DFT results

We ran LAK + Landauer transport on the Zn-doped Σ5 (310)[001] symmetric tilt grain boundary in bcc Mo (taking the place of molybdenum atoms, 1.27 solute atoms per square nanometre) (remark: the same calculation in r2SCAN missed its lab check on pure metals' clean boundaries; may not be converged) and found that its change in specific resistance relative to the clean grain boundary is 0.163 fΩ m², its RA product is 0.866 fΩ m², its mean electron reflection probability is 50.6 % and its area-normalized Landauer conductance is 0.5842 ×10¹⁵ S/m².
When a 6-atom Mn cluster on monolayer MoTe2 (lowest form found, unreacted with the surface) is calculated with rev-vdW-DF2 (remark: the same calculation in r2SCAN+rVV10 missed its lab check; rests on an intact structure that is metastable against reacting with the surface; its magnetic state differs between methods), the binding energy per atom relative to free atoms (positive = bound) is 1.86 eV and the energy required to break up into separate 3- and 3-atom clusters on the surface is 0.28 eV.
We ran ωB97X-D3(BJ) on gaseous Nb(iPr)F4⁻ (doublet, anion of: tetrafluoro(isopropyl)niobium) and found that its Nb–C distance (center to ligand) is 2.174 angstrom, its length of the shortest bond between central Nb and ligand F is 1.906 angstrom, its longest Nb(center)–F(ligand) distance is 1.998 angstrom, its min ∠C-Nb-F is 89 degrees, its ∠(C–Nb–F)_max is 111 degrees and its θ_min(F–Nb–F) is 89 degrees.
When one CO2 molecule in non-crystalline GeS₂ (one amorphous cell, at the diffusion path's bottleneck, nearest atom 1.87 Å from its center in the gas-free matrix, minimum penetrant–matrix distance O–S 2.87 Å) is calculated with r2SCAN+rVV10 (remark: not checked against measurements; a learned potential made the glass), the permeation barrier (highest point on the lowest-barrier path through the glass, relative to the free gas) is 0.41 eV and the zero-point energy correction to the permeation barrier is 0.02 eV.